Computed values

Cs2BiGaBr6 (space group Fm-3m) was studied in r2SCAN+rVV10, where its calculated E_gap equals 0.7 eV.